amorphous In-Zn oxide (In:Zn = 5:1), O atom (bonded to 4 In; 3.07 Å from the defect) at interstitial H (charge -1; as H on metal; nearest metals In at 1.9 Å, In at 2.0 Å, In at 2.2 Å, In at 3.2 Å and Zn at 3.3 Å) / r2SCAN (remark: such values missed their lab check; a learned potential made the glass; usually not the lowest form at this charge) / oxygen-17 quadrupolar coupling C_Q 3.25 MHz / electric field gradient asymmetry parameter 0.58
a-In–Ga–Zn–O with cation ratio In:Ga:Zn = 2:1:3, O atom (of a hydroxyl; neighbours Zn at 2.07 Å (which has 5 O), In at 2.23 Å (6 O), In at 2.30 Å (6 O); H at 0.986 Å; 0.99 Å from the defect) at interstitial H (charge +1; as a hydroxyl; nearest metals In at 2.3 Å, Zn at 2.5 Å, In at 2.6 Å, Zn at 3.0 Å and In at 3.1 Å) / r2SCAN (remark: such values missed their lab check; a learned potential made the glass) / oxygen-17 quadrupolar coupling C_Q -4.67 MHz / electric field gradient asymmetry parameter 0.39
a-In–Ga–Zn–O with cation ratio In:Ga:Zn = 1:3:6, O atom (bonded to 2 In and 1 Zn; 3.24 Å from the defect) at an O vacancy (charge 0; the missing O was bonded to 1 Ga and 3 Zn; nearest metals Zn at 1.5 Å, Ga at 1.5 Å, Zn at 2.0 Å, Zn at 2.3 Å and Zn at 3.4 Å) / r2SCAN (remark: such values missed their lab check; a learned potential made the glass) / oxygen-17 quadrupolar coupling C_Q 5.98 MHz / electric field gradient asymmetry parameter 0.34
amorphous InGaZnO₄ (a-InGaZnO₄), O atom (bonded to 2 Ga and 1 Zn; 2.83 Å from the defect) at an O vacancy holding two H (charge 0; as two H on metals; the missing O was bonded to 1 In, 1 Ga and 1 Zn; nearest metals Ga at 1.9 Å, Zn at 2.3 Å, In at 2.5 Å, Ga at 2.8 Å and Ga at 3.1 Å) / LAK on r²SCAN geometries (remark: such values missed their lab check; a learned potential made the glass; includes a lasting rearrangement of the glass) / oxygen-17 quadrupolar coupling C_Q 5.70 MHz
amorphous In-Ga-Zn oxide (In:Ga:Zn = 4:2:3), O atom (bonded to 2 In and 1 Zn; 2.96 Å from the defect) at interstitial H (charge -1; as H on metal; nearest metals In at 1.8 Å, In at 2.0 Å, Ga at 2.8 Å, Zn at 3.3 Å and Zn at 3.4 Å) / r2SCAN (remark: such values missed their lab check; a learned potential made the glass; usually not the lowest form at this charge; includes a lasting rearrangement of the glass) / oxygen-17 quadrupolar coupling C_Q 5.88 MHz / electric field gradient asymmetry parameter 0.25
amorphous InGaO_x (In/Ga = 1/5), O atom (bonded to 3 Ga at 1.86 to 1.91 Å), defect-free quenched configuration #1 / HSE06 on r²SCAN geometries (remark: such values missed their lab check; a learned potential made the glass) / oxygen-17 quadrupolar coupling C_Q 4.75 MHz
a-In–Ga–Zn–O with cation ratio In:Ga:Zn = 1:2:1, O atom (bonded to 2 Ga and 1 Zn; 3.67 Å from the defect) at an O vacancy holding one H (charge -1; as H on metal; the missing O was bonded to 1 In, 2 Ga and 1 Zn; nearest metals Ga at 1.8 Å, In at 2.0 Å, In at 2.2 Å, Zn at 2.5 Å and In at 3.2 Å) / HSE06 on r²SCAN geometries (remark: such values missed their lab check; a learned potential made the glass; the structure isn't a minimum in HSE06; metals trap two of the electrons, and in HSE06 such forms are almost never as stable as charge +1) / oxygen-17 quadrupolar coupling C_Q 4.76 MHz
amorphous InZnO_x (In/Zn = 1/3), O atom (of a hydroxyl; neighbours Zn at 2.02 Å (which has 4 O), In at 2.23 Å (6 O), In at 2.50 Å (6 O); H at 0.993 Å; 0.99 Å from the defect) at interstitial H (charge +1; as a hydroxyl; nearest metals Zn at 2.1 Å, Zn at 2.4 Å, In at 2.6 Å, In at 2.7 Å and Zn at 2.7 Å) / r2SCAN (remark: such values missed their lab check; a learned potential made the glass; includes a lasting rearrangement of the glass) / oxygen-17 quadrupolar coupling C_Q -3.84 MHz / electric field gradient asymmetry parameter 0.71
a-In–Ga–Zn–O with cation ratio In:Ga:Zn = 2:2:1, O atom (bonded to 3 In and 1 Ga; 3.77 Å from the defect) at interstitial H (charge +1; as a hydroxyl; nearest metals Ga at 2.4 Å, Ga at 2.4 Å, In at 2.9 Å, In at 3.1 Å and Ga at 3.1 Å) / r2SCAN (remark: such values missed their lab check; a learned potential made the glass; the sign means little, as η is near 1) / oxygen-17 quadrupolar coupling C_Q -3.05 MHz / electric field gradient asymmetry parameter 0.93
amorphous Ga₂O₃ (a-Ga₂O₃), O atom (bonded to 3 Ga; 2.88 Å from the defect) at interstitial H (charge -1; as H on metal; nearest metals Ga at 1.6 Å, Ga at 1.9 Å, Ga at 2.8 Å, Ga at 2.9 Å and Ga at 2.9 Å) / HSE06 on r²SCAN geometries (remark: such values missed their lab check; a learned potential made the glass; usually not the lowest form at this charge) / oxygen-17 quadrupolar coupling C_Q 6.01 MHz
a-In–Ga–Zn–O with cation ratio In:Ga:Zn = 2:1:1, O atom (bonded to 2 In, 1 Ga and 1 Zn at 1.86 to 2.53 Å), defect-free quenched configuration #6 / r2SCAN (remark: such values missed their lab check; a learned potential made the glass) / oxygen-17 quadrupolar coupling C_Q -2.40 MHz / electric field gradient asymmetry parameter 0.30
amorphous InZnO_x (In/Zn = 2/1), O atom (neighbours In at 2.08 Å (which has 6 O), In at 2.10 Å (5 O), In at 2.23 Å (3 O); 2.43 Å from the defect) at an O vacancy holding one H (charge -1; as H on metal; the missing O was bonded to 3 In; nearest metals In at 1.5 Å, In at 2.1 Å, In at 2.4 Å, Zn at 2.4 Å and In at 3.6 Å) / HSE06 on r²SCAN geometries (remark: such values missed their lab check; a learned potential made the glass; it may ionize in a larger cell; metals trap two of the electrons, and in HSE06 such forms are almost never as stable as charge +1; includes a lasting rearrangement of the glass) / oxygen-17 quadrupolar coupling C_Q 5.57 MHz / electric field gradient asymmetry parameter 0.28
amorphous InGaO_x (In/Ga = 3/1), O atom (bonded to 4 In at 2.08 to 2.54 Å), defect-free quenched configuration #4 / r²SCAN with semicore states (remark: such values missed their lab check; a learned potential made the glass) / oxygen-17 quadrupolar coupling C_Q -2.02 MHz
amorphous In₂O₃ (a-In₂O₃), O atom (bonded to 3 In at 2.11 to 2.13 Å), defect-free quenched configuration #3 / HSE06 on r²SCAN geometries (remark: such values missed their lab check; a learned potential made the glass) / oxygen-17 quadrupolar coupling C_Q 2.62 MHz
amorphous GaZnO_x (Ga/Zn = 1/1), O atom (bonded to 2 Ga and 1 Zn at 1.81 to 1.99 Å), defect-free quenched configuration #2 / r2SCAN (remark: such values missed their lab check; a learned potential made the glass) / oxygen-17 quadrupolar coupling C_Q 6.07 MHz / electric field gradient asymmetry parameter 0.35
a-In–Ga–Zn–O with cation ratio In:Ga:Zn = 1:1:4, O atom (neighbours Ga at 1.83 Å (which has 3 O), Zn at 1.90 Å (4 O), Zn at 2.02 Å (5 O); 2.44 Å from the defect) at an O vacancy holding one H (charge -1; as H on metal; the missing O was bonded to 2 Ga and 1 Zn; nearest metals Ga at 1.8 Å, Zn at 1.9 Å, Ga at 2.7 Å, Ga at 3.1 Å and Ga at 3.4 Å) / LAK on r²SCAN geometries (remark: such values missed their lab check; a learned potential made the glass; it may ionize in a larger cell; metals trap two of the electrons, and in HSE06 such forms are almost never as stable as charge +1; the sign means little, as η is near 1) / oxygen-17 quadrupolar coupling C_Q 2.56 MHz / electric field gradient asymmetry parameter 0.96